First-principles data

| crystal | space group | theory | result |
|---|---|---|---|
| FeCO3 | C2/c | r2SCAN+U | average net Bader charge per Fe atom 1.55 e; average net Bader charge per C atom 2.38 e; average net Bader charge per O atom -1.31 e |
| SrAuBi | P63/mmc | r2SCAN+rVV10 | average net Bader charge per Sr atom 1.45 e; average net Bader charge per Au atom -0.89 e; average net Bader charge per Bi atom -0.56 e |
| CdCuLi2Cl6 | C2/c, no. 15 | r2SCAN+U | average net Bader charge per Li atom 0.90 e; average net Bader charge per Cu atom 1.06 e; average net Bader charge per Cd atom 1.24 e; average net Bader charge per Cl atom -0.68 e |
| CdTlRbBr4 | P2_1/m, no. 11 | r2SCAN+rVV10 | average net Bader charge per Rb atom 0.86 e; average net Bader charge per Tl atom 0.70 e; average net Bader charge per Cd atom 0.99 e; average net Bader charge per Br atom -0.64 e |
| KBr4 | P-1, no. 2 | r2SCAN+rVV10 | average net Bader charge per K atom 0.86 e; average net Bader charge per Br atom -0.21 e |
| Y3NbCo8 | R3m | r2SCAN meta-GGA | average net Bader charge per Y atom 1.46 e; average net Bader charge per Nb atom 0.83 e; average net Bader charge per Co atom -0.65 e |
| Ce2InS5 | Pbam | r2SCAN meta-GGA | average net Bader charge per Ce atom 1.95 e; average net Bader charge per In atom 1.45 e; average net Bader charge per S atom -1.07 e |
| GaRuFeV | F-43m, no. 216 | r2SCAN meta-GGA | average net Bader charge per V atom 1.11 e; average net Bader charge per Fe atom -0.27 e; average net Bader charge per Ru atom -1.04 e; average net Bader charge per Ga atom 0.20 e |
| CsNa2Ge17 | Fd-3m | r2SCAN meta-GGA | average net Bader charge per Cs atom 0.78 e; average net Bader charge per Na atom 0.83 e; average net Bader charge per Ge atom -0.14 e |
| Al9Mn2Ba | P6/mmm, no. 191 | r2SCAN meta-GGA | average net Bader charge per Ba atom 1.18 e; average net Bader charge per Mn atom -4.34 e; average net Bader charge per Al atom 0.83 e |
| Cd2SrCs2Te4 | C2/m, no. 12 | r2SCAN+rVV10 | average net Bader charge per Cs atom 0.77 e; average net Bader charge per Sr atom 1.47 e; average net Bader charge per Cd atom 0.54 e; average net Bader charge per Te atom -1.03 e |
| Au2RhMg3 | P4/mmm, no. 123 | r2SCAN meta-GGA | average net Bader charge per Mg atom 1.61 e; average net Bader charge per Rh atom -1.77 e; average net Bader charge per Au atom -1.53 e |
| rhombohedral AlPrO3 | - | r2SCAN meta-GGA | average net Bader charge per Pr atom 2.21 e; average net Bader charge per Al atom 2.59 e; average net Bader charge per O atom -1.60 e |
| AuFr4I3 | Cmmm, no. 65 | r2SCAN+rVV10 | average net Bader charge per Fr atom 0.81 e; average net Bader charge per Au atom -0.80 e; average net Bader charge per I atom -0.81 e |
| WCs3S4 | Pnma, no. 62 | r2SCAN+rVV10 | average net Bader charge per Cs atom 0.81 e; average net Bader charge per W atom 1.67 e; average net Bader charge per S atom -1.02 e |
| Er2(SO4)3 | Pbcn | r2SCAN meta-GGA | average net Bader charge per Er atom 2.37 e; average net Bader charge per S atom 4.17 e; average net Bader charge per O atom -1.44 e |
| PdSbSe3 | P2_1/m, no. 11 | r2SCAN+rVV10 | average net Bader charge per Pd atom 0.26 e; average net Bader charge per Sb atom 0.95 e; average net Bader charge per Se atom -0.40 e |
| AlZnNb | Imma, no. 74 | r2SCAN meta-GGA | average net Bader charge per Nb atom 0.48 e; average net Bader charge per Zn atom -1.11 e; average net Bader charge per Al atom 0.63 e |
| Ga3RuHf3 | Cmcm, no. 63 | r2SCAN meta-GGA | average net Bader charge per Hf atom 1.40 e; average net Bader charge per Ru atom -1.30 e; average net Bader charge per Ga atom -0.97 e |
| Ca11Zn6Sb12 | C2/m | r2SCAN+rVV10 | average net Bader charge per Ca atom 1.41 e; average net Bader charge per Zn atom 0.15 e; average net Bader charge per Sb atom -1.37 e |
| LaMgCu | C2/m | r2SCAN meta-GGA | average net Bader charge per La atom 1.07 e; average net Bader charge per Mg atom 0.49 e; average net Bader charge per Cu atom -1.56 e |
| RhNiLaSbP | P4/nmm, no. 129 | r2SCAN meta-GGA | average net Bader charge per La atom 1.57 e; average net Bader charge per Ni atom -0.10 e; average net Bader charge per Rh atom -0.62 e; average net Bader charge per Sb atom -0.15 e; average net Bader charge per P atom -0.71 e |
| Au4YGd3 | Pmm2, no. 25 | r2SCAN meta-GGA | average net Bader charge per Gd atom 1.58 e; average net Bader charge per Y atom 1.74 e; average net Bader charge per Au atom -1.62 e |
| Sn3MnV12 | Pmmm, no. 47 | r2SCAN meta-GGA | average net Bader charge per V atom 0.39 e; average net Bader charge per Mn atom -0.95 e; average net Bader charge per Sn atom -1.23 e |
| GaIn2LiI4 | P2/m, no. 10 | r2SCAN+rVV10 | average net Bader charge per Li atom 0.92 e; average net Bader charge per In atom 0.62 e; average net Bader charge per Ga atom 0.54 e; average net Bader charge per I atom -0.68 e |
| La4PdIn | C2/c | r2SCAN meta-GGA | average net Bader charge per La atom 0.77 e; average net Bader charge per Pd atom -1.41 e; average net Bader charge per In atom -1.68 e |
| PbWO4-III | P21/c | r2SCAN meta-GGA | average net Bader charge per Pb atom 1.53 e; average net Bader charge per W atom 3.07 e; average net Bader charge per O atom -1.15 e |
| Ga4Na3RbSe6 | C2/m, no. 12 | r2SCAN+rVV10 | average net Bader charge per Rb atom 0.76 e; average net Bader charge per Na atom 0.86 e; average net Bader charge per Ga atom 0.75 e; average net Bader charge per Se atom -1.06 e |
| Cs3Tl2Cl9 | R-3c | r2SCAN+rVV10 | average net Bader charge per Cs atom 0.88 e; average net Bader charge per Tl atom 1.37 e; average net Bader charge per Cl atom -0.60 e |
| Ba2BN2F | Pnma, no. 62 | r2SCAN meta-GGA | average net Bader charge per Ba atom 1.56 e; average net Bader charge per B atom 2.06 e; average net Bader charge per N atom -2.16 e; average net Bader charge per F atom -0.86 e |
| TiBeCs2Te4 | Fddd, no. 70 | r2SCAN+rVV10 | average net Bader charge per Cs atom 0.79 e; average net Bader charge per Be atom 1.53 e; average net Bader charge per Ti atom 1.47 e; average net Bader charge per Te atom -1.15 e |
| CoCaGe2 | Cmcm, no. 63 | r2SCAN meta-GGA | average net Bader charge per Ca atom 1.40 e; average net Bader charge per Co atom -0.45 e; average net Bader charge per Ge atom -0.47 e |